First-principles data

Cd5ZnS2Te4 (Pm), Zn_i^0 center, 24 atoms per supercell, pure elements as reference
functional: MS1
remark: doubtful: it includes the strain energy of another functional's geometry
formation energy: 2.04 eV